DFT results

Task: estimate the BEEF-vdW result for As substituting for Te (site 2 of 2) in Ag2ZnSnSTe3 (space group Cm) (1 in 12).
Answer: calculated HOMO-LUMO gap 0.000 eV